Calculated properties

BHOH_ads on molybdenum (111)
functional: rev-vdW-DF2
d_min(B–Mo), adsorbate B to surface Mo: 2.27 Å
d_min(H–Mo), adsorbate H to surface Mo: 1.88 Å
d_min(O–Mo), adsorbate O to surface Mo: 2.30 Å
boron–hydrogen bond length in the adsorbate: 1.32 Å
boron–oxygen bond length in the adsorbate: 1.48 Å
oxygen–hydrogen bond length in the adsorbate: 0.98 Å